Simulation summary

compound; space group; system; method; remark; result
second transition state in the aqueous cleavage of the Si-O bond of SiH(SiH3)2-OH (a cluster model of silicon) by HF; -; "3 further explicit waters, etchant at 1 mol/L, associative path; at this point: Si-O breaks and 2 H transfers"; ωB97M-V/SMD//B3LYP-D4; -; "Si(central)–O(leaving) Wiberg index 0.45; partial charge on the central Si from IAO population analysis 0.77 e; intrinsic atomic orbital (IAO) charge of the departing oxygen -0.85 e"
H-terminated Ge(100)-(2×1) (one H per dimer atom); -; band of the bend of GeH bonded to three Ge (6 modes per cell) at the reacting site before the step Ge-H* + MoO2Cl2 → Ge-MoO2Cl* + HCl, A_cell = 1.3 nm²; GGA-PBEsol; -; intensity-weighted harmonic frequency ΣI_iω_i/ΣI_i 526 cm^-1
vacancy-compensated Sc-doped Hf0.5Zr0.5O2 in the antipolar Pbca structure, 6.25% Sc on cation sites, 1.56% V_O on O sites; -; polar-phase (111) in-plane lattice, ε∥ = -2%, this phase in its lowest-energy epitaxial orientation, single quasirandom Hf15Zr15Sc2O63 supercell; HSE06 on r2SCAN+rVV10 geometries; not checked against measurements; energy above the polar Pca2_1 film -12.8 meV per formula unit
unsupported 8-cation-layer (110) slab cleaved from ferroelectric o-Hf0.5Zr0.5O2 (Pca21); -; 4 H2O adsorbed for every 37 Å² of each face, alternately stacked Hf and Zr planes, polar direction parallel to c; r2SCAN+rVV10; "not checked against measurements; some molecules are loosely bound and turn easily; sensitive to the arrangement of H; the k-mesh can miss a band edge"; average bulk-based EA of the two surfaces 2.21 eV
β-Si3N4; P63/m; Ti on Si's site, charge -1, spin 1/2, about Cs symmetry, nucleus: Ti with 4 N at 1.93 to 1.99 Å, part of the defect and with the most spin; r2SCAN on HSE06 geometries; not checked against measurements; e²qQ/h of ⁴⁷Ti 36.1 MHz
4H-SiC; -; boron–boron complex (B_C–B_C), 4H polytype, charge -1, spin 1/2, on the quasi-cubic site of C and the quasi-cubic site of C, about Cs symmetry, nucleus: Si with 2 C at 1.87 to 1.88 Å and 2 B at 1.96 Å, 1.96 Å from the atom with the most spin; HSE; the isotropic part lacks core polarization; "isotropic hyperfine interaction with the ²⁹Si nucleus 29.3 MHz; ²⁹Si anisotropic hyperfine parameter b (with A∥ = a + 2b) -25.6 MHz"
gas-phase dissociation BCl2(NEtMe)⁺ → BCl2 + NEtMe⁺ (rearranged); -; -; ωB97M-V//ωB97X-D3(BJ); not checked against measurements; ΔE of dissociation at 0 K 1.61 eV
gas-phase dissociation SiMe2(NiPr2)⁺ → SiMe2 + NiPr2⁺ (rearranged); -; -; ωB97M-V//ωB97X-D3(BJ); not checked against measurements; ΔE of dissociation at 0 K 2.67 eV
InGaZnO4 (amorphous); -; "Zn atom (neighbours O at 1.86, 1.91, 1.99 and 2.11 Å; nearest metal In at 2.97 Å; 2.72 Å from the defect) at interstitial H (charge 0; as H on metal; nearest metals Zn at 1.7 Å, Zn at 2.7 Å, Zn at 2.8 Å, Ga at 2.9 Å and Zn at 3.0 Å)"; r²SCAN; "a learned potential made the glass; the isotropic part lacks core polarization; this form is never the stable one in HSE06"; "isotropic value of the ⁶⁷Zn hyperfine A tensor -7.9 MHz; zinc-67 principal hyperfine parameter A of smallest magnitude -7.4 MHz; intermediate-magnitude principal value of the ⁶⁷Zn hyperfine tensor -7.9 MHz; largest-magnitude principal value of the ⁶⁷Zn hyperfine tensor -8.3 MHz"
Ga2O3 (amorphous); -; "Ga atom (bonded to 5 O; to 4 O without the defect; 3.97 Å from the defect) at an O vacancy (charge 0; the missing O was bonded to 3 Ga; nearest metals Ga at 1.4 Å, Ga at 1.5 Å, Ga at 2.3 Å, Ga at 3.2 Å and Ga at 3.6 Å)"; HSE06 on r2SCAN geometries; "such values missed their lab check; a learned potential made the glass"; ⁷¹Ga quadrupole coupling C_Q (eQV_zz/h) -21.1 MHz
As_B defect in a freestanding h-BN monolayer; -; -; HSE; -; "stable charge state at midgap Fermi level 0.00 e; only thermodynamically stable charge state 0.00 e"
an extra O atom in amorphous Al60Ti40; -; mean over cells, most stable site half filled in equilibrium with ideal triplet O2 gas; RPBE on rescaled r2SCAN geometries; "not checked against measurements; a learned potential made the glass"; "log₁₀(P_gas/1 bar) at T = 25 °C -131.3; log₁₀(P_gas/1 bar) at T = 100 °C -103.0; log₁₀(P_gas/1 bar) at T = 400 °C -52.9"
dissociative ionization of gaseous CuBr by electron impact to form Cu⁺ + Br + 2 e⁻; -; -; r2SCAN-D4//ωB97X-D3(BJ); "not checked against measurements; includes a large, rough spin-orbit shift"; thermochemical threshold at 0 K 11.61 eV
a-In–Ga–Zn–O with cation ratio In:Ga:Zn = 1:2:1; -; O atom (bonded to 1 In, 1 Ga and 1 Zn at 1.86 to 2.12 Å), defect-free, melt-quenched sample 4; r²SCAN; "such values missed their lab check; a learned potential made the glass"; "¹⁷O QCC (C_Q) 3.93 MHz; quadrupolar asymmetry 0.55"
bare AlN (10-10) substrate; -; C atom (bonded to 2 O and C, and to N of the surface) of intact adsorbed acetic acid, surface concentration Γ = 1.08 nm⁻²; HSE06 ΔSCF on r2SCAN+rVV10 geometries; "not checked against measurements; at best metastable, as a reacted form is lower"; C 1s core-electron binding energy shift (ΔCEBE) relative to C bound to 2 O and C in an isolated AcOH molecule -2.76 eV
wurtzite Al0.83Sc0.17N with 4.17% La on the cation sublattice; -; cell and ions relaxed to zero stress, one Al38Sc8La2N48 SQS cell, single ferroelectric domain; r²SCAN; not checked against measurements; "piezoelectric stress coefficient e33 1.74 C m⁻²; piezoelectric stress coefficient e31 -0.63 C m⁻²; piezoelectric stress coefficient e15 -0.37 C m⁻²; e31,f -1.35 C m⁻²"